DFT results

[HSE06 on r2SCAN geometries] low-density a-InGaZnO4 (ρ = 5.24 g/cm³), O atom (bonded to 1 In, 1 Ga and 1 Zn at 1.82 to 2.02 Å), undefected host, quenched structure no. 5 (remark: such values missed their lab check; a learned potential made the glass): oxygen-17 quadrupolar coupling C_Q = 5.52 MHz